Calculated properties

Compound, Theory, Remark, Conduction offset (film less substrate) [eV]
sillenite Bi12GeO20 (100)/cubic Rb2PbCl6 (100), r²SCAN+rVV10 with HSE06 band edges, this method missed its lab check, 1.96
orthorhombic KNbO3 (100)/cubic PbS (100), r²SCAN+rVV10 with HSE06 band edges, this method missed its lab check, -0.08
orthorhombic PbZrO3 (001)/tetragonal AgLaOS (001), r²SCAN+rVV10 with HSE06 band edges, this method missed its lab check, 0.59
"tetragonal AgAlSe2 (101)/chalcopyrite MgGeAs2 (101), fit 2", r²SCAN+rVV10 with HSE06 band edges, this method missed its lab check, -0.05
cubic Ca3BiN (100)/monoclinic HfZrO4 (001) [ferroelectric hafnia (100)], r²SCAN+rVV10 with HSE06 band edges, this method missed its lab check, 0.11
Fm-3m PbSe(100) on P63mc AlN(10-10), r²SCAN+rVV10 with HSE06 band edges, this method missed its lab check, -3.31
rhombohedral BiAlO3 (11-20)/zinc-blende AlSb (110), r²SCAN+rVV10 with HSE06 band edges, -, -0.94
tetragonal InGaAs2 (112) [zincblende (110)]/cubic CsPbBr3 (110), r²SCAN+rVV10 with HSE06 band edges, this method missed its lab check, 0.26
β-PbF2 (111)/PuBr3-type DyCl3 (010), r²SCAN+rVV10 with HSE06 band edges, 4f levels left out; this method missed its lab check, 0.89
cubic ZnSe (110)/tetragonal Bi2O2Te (103), r²SCAN+rVV10 with HSE06 band edges, -, 1.46
orthorhombic AlInN2 (100) [wurtzite (11-20)]/cubic PbS (110), r²SCAN+rVV10 with HSE06 band edges, this method missed its lab check, 0.74
orthorhombic PdSe2 (001)/orthorhombic PbZrO3 (001), r²SCAN+rVV10 with HSE06 band edges, -, -2.29